First-principles data

Task: estimate the RPA@r2SCAN result for VMoCr2C2 (Pm).
Answer: heat of formation -0.23 eV/atom

Q: What does DFT-PBEsol give for In3BNAs3 (R3m)?
A: The heat of formation is 0.59 eV/atom.